## Ca₂Ir₂In in C2/c, No. 15, neutral calcium-site vacancy (V_Ca), at the Ca-rich extreme
r²SCAN results
energy of formation: 3.74 eV

## Fe2Al3Si3 in P21/c, (010) surface, no spin
r²SCAN results
work function: 4.53 eV